Calculated properties

amorphous In-Ga-Zn oxide (In:Ga:Zn = 3:1:1), O atom (bonded to 3 In and 1 Zn; 3.19 Å from the defect) at interstitial H (charge +1; as a hydroxyl; nearest metals Zn at 2.3 Å, In at 2.6 Å, In at 2.6 Å, In at 2.6 Å and In at 3.0 Å) by LAK on r2SCAN geometries (remark: such values missed their lab check; a learned potential made the glass; the structure isn't a minimum in HSE06; includes a lasting rearrangement of the glass) -> quadrupole coupling C_Q of ¹⁷O 2.35 MHz
cubic diamond (C), substitutional Hg impurity, charge +1, spin 3/2, about Td symmetry, nucleus: C with 4 C at 1.49 to 1.56 Å, 1.49 Å from the atom with the most spin, mean of 12 alike by HSE06 -> isotropic ¹³C hyperfine coupling a -5.30 MHz, axial ¹³C hyperfine coupling b (A∥ = a + 2b) 0.72 MHz, net spin on the atom (in its Voronoi cell) 0.009 electrons, net s spin on the atom (in its PAW sphere) -0.002 electrons, net p spin on the atom (in its PAW sphere) -0.003 electrons
amorphous gallium-zinc oxide (1:1 Ga:Zn), Zn atom (bonded to 4 O and 1 H; to 4 O without the defect; 2.11 Å from the defect) at interstitial H (charge -1; as H on metal; nearest metals Ga at 1.5 Å, Zn at 2.1 Å, Ga at 2.7 Å, Zn at 2.9 Å and Ga at 3.1 Å) by HSE06 on r2SCAN geometries (remark: such values missed their lab check; a learned potential made the glass; usually not the lowest form at this charge) -> quadrupole coupling C_Q of ⁶⁷Zn -23.6 MHz
surface step SiCl4* → SiCl3* + Cl* on the Ni termination of δ-Ni2Si(100) (cell axes b < a < c) covered beforehand with 2.9 CH2CHCH2 per nm², surface cell area 1.05 nm² by harmonic transition-state theory on RPBE//rev-vdW-DF2 (remark: the layer rearranges into a higher form than its reference, and a lower one may exist; may be too fast, as any rise to the separated fragments isn't counted; the reactant is unbound in this method, so this means little) -> log10 of the forward rate constant in s⁻¹ (200 °C) -7.8, log10 of the forward rate constant in s⁻¹ (300 °C) -4.4, log10 of the forward rate constant in s⁻¹ (400 °C) -2.0
amorphous indium-zinc oxide (1:5 In:Zn), O atom (bonded to 1 In and 3 Zn; to 4 Zn without the defect; 1.91 Å from the defect) at interstitial H (charge -1; as a hydroxyl; nearest metals Zn at 2.3 Å, Zn at 2.3 Å, Zn at 2.6 Å, In at 2.6 Å and In at 2.6 Å) by LAK on r2SCAN geometries (remark: such values missed their lab check; a learned potential made the glass; metals trap two of the electrons, and in HSE06 such forms are almost never as stable as charge +1) -> quadrupole coupling C_Q of ¹⁷O -2.19 MHz
a-Ga2O3, O atom (bonded to 3 Ga at 1.82 to 1.92 Å), defect-free, melt-quenched sample 7 by r2SCAN with semicore states (remark: such values missed their lab check; a learned potential made the glass) -> quadrupole coupling C_Q of ¹⁷O 5.42 MHz
CH3O* on Ru(0001) with C5H5 preadsorbed at 1.3 nm⁻², surface cell area 1.59 nm² by RPBE//rev-vdW-DF2 (remark: the same calculation in rev-vdW-DF2 missed its lab check on clean surfaces; the clean surface's cell may differ in width) -> change in adsorption energy from the clean surface (positive if weaker) 0.14 eV
bulk HfF4 (space group C2/c), etch reaction HfF4(s) + 4 iPrOH(g) → Hf(OiPr)4(g) + 4 HF(g) by r2SCAN+rVV10 -> overall reaction energy per atom removed 4.50 eV
the gas-phase oxidative addition Rh(CH2CHCH2)(CO)2 + N2H4 → Rh(CH2CHCH2)(NH2)2(CO)2 by CCSD(T)//ωB97X-D3(BJ) (remark: the same calculation in ωB97M-V missed its lab check on transition metals' reaction enthalpies; a species has a lower, rearranged form) -> reaction enthalpy at 298 K 20.4 kJ/mol
(1-102)-oriented α-phase Al2O3 (initially adsorbate-free) with 2 F substituted per O removed, at 1.6 O removed per nm², reaction O(surface) + F2(g) → 2 F(surface) + 1/2 O2(g), 1.22 nm² surface cell by RPBE//r2SCAN+rVV10 (remark: not checked against measurements; a rebuilt layer, which a real surface needn't reach) -> mean reaction energy (from zero up to this coverage) -4.88 eV
4H-SiC (P63mc) with V on 2.78% of the Si sites (1.3×10²¹ cm⁻³), periodic array of neutral dopants, site beside 4 C (quasi-cubic), at the undoped r2SCAN lattice, site symmetry m, no spin-orbit coupling by TASK on r2SCAN geometries (remark: not checked against measurements; another form is close in energy, and other methods may prefer it) -> calculated mean energy of the third-lowest majority-spin impurity band in the gap (above the valence band edge) 2.78 eV, calculated bottom of the third-lowest majority-spin impurity band in the gap (above the valence band edge) 2.58 eV, calculated top of the third-lowest majority-spin impurity band in the gap (above the valence band edge) 3.11 eV, filling of the third-lowest majority-spin impurity band in the gap 0.0 %, share on V of the third-lowest majority-spin impurity band in the gap 58 %, share on V's neighbors of the third-lowest majority-spin impurity band in the gap 10 %
antiferrodistortive TiSrO3, Os-on-Ti substitution, charge +3, spin 1/2, about C1 symmetry, nucleus: O with 1 Os at 1.82 Å, 1 Ti at 2.22 Å and 2 Sr at 2.77 to 2.82 Å, 1.82 Å from the atom with the most spin by HSE06 (remark: some of the distortion may be the host's own) -> principal ¹⁷O hyperfine value (smallest in size) -2.48 MHz, principal ¹⁷O hyperfine value (middle in size) 4.36 MHz, principal ¹⁷O hyperfine value (largest in size) 4.64 MHz, core-polarization part of the isotropic ¹⁷O hyperfine coupling -4.22 MHz
a-InGaZnO4 obtained at a quenching rate of 270 K ps⁻¹, O atom (neighbours Zn at 2.00 Å (which has 4 O), In at 2.10 Å (6 O), In at 2.22 Å (6 O), In at 2.22 Å (6 O)), non-defective cell, melt-quench realization 6, spectrum broadened by 1 eV, photon energies calibrated using the experimental ZnO peak by LAK with a full core hole on r2SCAN geometries (remark: such values missed their lab check; a learned potential made the glass) -> onset of the O K-edge absorption (where the cross-section reaches 0.25 Mb) 531.97 eV, centroid of the O K-edge absorption (over 528 to 548 eV) 538.29 eV, peak energy of the O K-edge absorption (1st of 2 peaks) 533.8 eV, peak energy of the O K-edge absorption (2nd of 2 peaks) 538.0 eV
SiH2Cl2 on the clean (001) surface of tetragonal β-Mo2N-type W2N, intact molecule, surface coverage 0.68 nm^-2 by r2SCAN+rVV10 (remark: this method missed its lab check; the surface is metastable, as it has a lower form; at best metastable, as a reacted form is lower in r2SCAN+rVV10) -> adsorption energy (negative if bound) -1.04 eV
intermediate in the gas-phase exchange of ligands between Zr(C2H5)Cl3 and Zn(C2H5)2 to give Zr(C2H5)2Cl2 and Zn(C2H5)Cl, multiplicity 1, old and new bonds coexisting, off-pathway by ωB97X-D3(BJ) -> Zn-Cl distance (bond that the reaction forms) 2.42 Å, Zn-Cl Mayer bond order (bond that the reaction forms) 0.42
ZnO:Li,B (4.17 and 4.17 cat%, respectively), layered hexagonal structure with the layers fixed flat, zero stress, one Zn44Li2B2O48 special quasirandom structure (SQS) by HSE06 on r2SCAN+rVV10 geometries (remark: this method missed its lab check) -> calculated band gap (counting any defect levels) 2.71 eV
clean wz-ZnO(10-10) surface, surface O atom (bonded to 3 Zn, and to Sn of the adsorbate; 0.2 Å above the adsorbate-free surface's top heavy atom) beside the adsorbed product of the step Sn(NMe2)4 → Sn(NMe2)3* + NMe2*, adsorbate coverage of 0.75 per nm² by PBEsol ΔSCF on r2SCAN+rVV10 geometries (remark: its lab check passed, but had no case like this; the product may have lower forms) -> core-level O 1s binding energy (from the vacuum level of the adsorbate-free surface, calibrated to one measured line) 535.75 eV, core-level O 1s binding-energy shift (relative to the substrate's own line) 0.14 eV
amorphous indium-gallium oxide (1:5 In:Ga), Ga atom (bonded to 5 O; to 4 O without the defect; 2.62 Å from the defect) at interstitial H (charge -1; as a hydroxyl; nearest metals Ga at 2.6 Å, Ga at 2.6 Å, Ga at 2.7 Å, Ga at 2.8 Å and Ga at 3.0 Å) by LAK on r2SCAN geometries (remark: such values missed their lab check; a learned potential made the glass; metals trap two of the electrons, and in HSE06 such forms are almost never as stable as charge +1; includes a lasting rearrangement of the glass) -> quadrupole coupling C_Q of ⁷¹Ga 15.7 MHz
the reaction SiBr3CH3* → SiBr2CH3* + Br* on Si-terminated Mo5Si3(110) by optB88-vdW//rev-vdW-DF2 (remark: the same calculation in rev-vdW-DF2 missed its lab check; DFT didn't follow the whole path) -> energy of the transition state relative to the gas-phase reactant -0.20 eV
zinc-blende ZnSe (space group F-43m), In on Zn's site next to N on Se's site, charge 0, C3v symmetry, local vibrational mode: the 2nd highest of 2, 2-fold degenerate by r2SCAN -> isotope shift of the harmonic wavenumber (¹⁵N in place of ¹⁴N at the defect's N) -16.0 cm-1
substrate-free Hf0.5Zr0.5O2 film with a thickness of 6 cation layers, cut parallel to the (001) plane of the polar Pca21 crystal, polar along c, Hf and Zr alternating plane by plane, 1×2 supercell, 2 OH⁻ added to the positive end and 2 H⁺ added to the negative end of the polarization, 1 Ba replacing Hf and 1 missing O per 53 Å² cell, dopants placed in the middle layers by r2SCAN on r2SCAN+rVV10 geometries (remark: not checked against measurements; includes a rearrangement of a face) -> solution energy (taking up rock-salt BaO and giving off monoclinic HfO2) 0.433 eV per Ba
amorphous indium-zinc oxide (2:1 In:Zn), O atom (bonded to 3 In at 2.08 to 2.16 Å), defect-free, melt-quenched sample 4 by LAK on r2SCAN geometries (remark: such values missed their lab check; a learned potential made the glass) -> quadrupole coupling C_Q of ¹⁷O 4.60 MHz
reaction Rh(acac)(CO)2* → Rh(CH3C(O)CHC(CH2)O)(CO)2* + H* on Rh(211) precovered with 5.6 CH3 per nm², 1.78 nm² cell, acac: acetylacetonate by rev-vdW-DF2 (remark: this method missed its lab check on clean surfaces' barriers; it binds differently on the clean surface) -> energy of the transition state less that on the clean surface, both relative to the gas 1.78 eV
the reaction CH3N(CH3)CH2CH2* → N(CH3)2* + C2H4* on Al-terminated Ni2Al3(10-11) by r2SCAN+rVV10//rev-vdW-DF2 (remark: the same calculation in rev-vdW-DF2 missed its lab check) -> activation barrier from the adsorbed reactant 1.35 eV